crystal & symmetry & theory & states at Fermi level with spin-orbit coupling [per eV per atom] \\
\hline
Ca$_3$Au$_7$Ga$_4$ & No. 12 & r²SCAN & 0.36 \\
SrNiPdSn$_2$ & No. 119 & r²SCAN & 0.58 \\